[r2SCAN meta-GGA] Rh6NbSc [P-6m2]: reflectance trough wavelength = 670 nm, dip reflectance = 58 %
[r2SCAN meta-GGA] GaZn3Ba2 [Fmmm]: reflectance trough wavelength = 460 nm, dip reflectance = 32 %
[r2SCAN meta-GGA] Ti3NbRh4 [Pmma]: reflectance trough wavelength = 480 nm, dip reflectance = 50 %
[r2SCAN meta-GGA] Ga2La4Ge5 [P2/m]: reflectance trough wavelength = 520 nm, dip reflectance = 47 %
[r2SCAN meta-GGA] Al2AuAgLa [I-4m2]: reflectance trough wavelength = 390 nm, dip reflectance = 27 %
[r2SCAN meta-GGA] NbZr5 [Cmmm]: reflectance trough wavelength = 540 nm, dip reflectance = 50 %
[r2SCAN meta-GGA] Pt4Ba2Ge3Sb [P-4m2]: reflectance trough wavelength = 660 nm, dip reflectance = 56 %
[r2SCAN meta-GGA] Au2CuGeSe4 [I-4]: reflectance trough wavelength = 570 nm, dip reflectance = 20 %
[r2SCAN meta-GGA] Sr2ZnBiN [P4/mmm]: reflectance trough wavelength = 570 nm, dip reflectance = 33 %
[r2SCAN meta-GGA] Cu4Ca2GeSi3 [P-4m2]: reflectance trough wavelength = 460 nm, dip reflectance = 33 %
[r2SCAN meta-GGA] Zr3PtAl3Si2 [P-62m]: reflectance trough wavelength = 460 nm, dip reflectance = 44 %
[r2SCAN+rVV10] Y8CAs3Te3 [R-3m]: reflectance trough wavelength = 680 nm, dip reflectance = 21 %
[r2SCAN meta-GGA] InCd3Ca4 [I4/mmm]: reflectance trough wavelength = 620 nm, dip reflectance = 45 %
[r2SCAN meta-GGA] Ti3CuC [Pm-3m]: reflectance trough wavelength = 450 nm, dip reflectance = 46 %
[r2SCAN+U+rVV10] CoK2Br2Cl4 [C2/m]: reflectance trough wavelength = 650 nm, dip reflectance = 5 %
[r2SCAN+rVV10] La5SrSe6 [C2/m]: reflectance trough wavelength = 420 nm, dip reflectance = 7 %
[r2SCAN+rVV10] Bi2Y2Cs2S [I4/mmm]: reflectance trough wavelength = 430 nm, dip reflectance = 29 %
[r2SCAN+rVV10] ZnSr2P [Amm2]: reflectance trough wavelength = 400 nm, dip reflectance = 30 %
[r2SCAN meta-GGA] SrIn6Ga2 [P4/mmm]: reflectance trough wavelength = 440 nm, dip reflectance = 76 %
[r2SCAN meta-GGA] Sn2ZnPdSr [P4/nmm]: reflectance trough wavelength = 560 nm, dip reflectance = 42 %
[r2SCAN+U] Ti2Ba2O5 [Pmmm]: reflectance trough wavelength = 620 nm, dip reflectance = 12 %
[r2SCAN meta-GGA] Sc5MgP6 [C2/m]: reflectance trough wavelength = 510 nm, dip reflectance = 34 %
[r2SCAN meta-GGA] ZnMg2Ca [Cmcm]: reflectance trough wavelength = 740 nm, dip reflectance = 69 %
[r2SCAN meta-GGA] Zn2PdLa3 [P4/mmm]: reflectance trough wavelength = 580 nm, dip reflectance = 55 %